DFT results

HfNi4As2 (space group P42/mnm), neutral Ni-on-Hf antisite, 28-atom cell by r²SCAN => density of states N(E) averaged over approximately EF ± 0.4 eV 0.676 states/eV per atom
ordered Zr0.5Ti0.5Si2 (space group #38), neutral Si monovacancy (site 3 of 4), supercell of 30 atoms by r²SCAN => density of states N(E) averaged over approximately EF ± 0.4 eV 0.283 states/eV per atom
Ta7NbC8 (space group C2/m), neutral Ta vacancy (site 1 of 4), 32-atom cell by PBE => density of states N(E) averaged over approximately EF ± 0.4 eV 0.306 states/eV per atom
Ti3W3Al2C4 (space group #164) by r²SCAN => density of states N(E) averaged over approximately EF ± 0.4 eV 0.322 states/eV per atom
PbGe (space group #216) by r²SCAN => density of states N(E) averaged over approximately EF ± 0.4 eV 0.145 states/eV per atom
WMoGe2Si2 (space group Cmmm), neutral W vacancy, 36-atom cell by r²SCAN => density of states N(E) averaged over approximately EF ± 0.4 eV 0.126 states/eV per atom
AgAl6 (space group C2/m) by TPSS => density of states N(E) averaged over approximately EF ± 0.4 eV 0.381 states/eV per atom
Au3Mg2 (space group #164), neutral Mg monovacancy, supercell of 30 atoms by r²SCAN => density of states N(E) averaged over approximately EF ± 0.4 eV 0.296 states/eV per atom
HfZr2TiN2 (space group #38), O incorporated on the N sublattice (next to 2 Hf, 2 Ti and 2 Zr), 1-in-8 replacement by PBE => density of states N(E) averaged over approximately EF ± 0.4 eV 0.511 states/eV per atom
W (space group Im-3m) by LAK => density of states N(E) averaged over approximately EF ± 0.4 eV 0.395 states/eV per atom, Hill shear modulus 151.7 GPa, isotropic Young's modulus in the Voigt–Reuss–Hill (VRH) scheme 390.8 GPa, elastic stiffness c11 538.0 GPa, elastic stiffness c12 192.0 GPa, elastic stiffness c44 138.9 GPa; vs observed: shear modulus 161 GPa (polycrystal, 293 K), Young's modulus 406 GPa (bcc, 298 K), C11 523 GPa (single crystal, 293 K), C12 203 GPa (cubic, single crystal, 298 K), C44 152 GPa (cubic, single crystal)
AgSn2 (space group #225), In incorporated on the Sn sublattice, 1-in-16 replacement by rev-vdW-DF2 (remark: doubtful) => density of states N(E) averaged over approximately EF ± 0.4 eV 0.478 states/eV per atom
Cu2TlTe2 (space group #139), Mn incorporated on the Cu sublattice, 1-in-10 replacement by PBEsol => density of states N(E) averaged over approximately EF ± 0.4 eV 0.352 states/eV per atom, spin polarization near the Fermi level 4.41 %, net magnetic moment of the simulation cell (spin only) 3.511 μ_B, largest single-site spin moment (m_max) 3.454 μ_B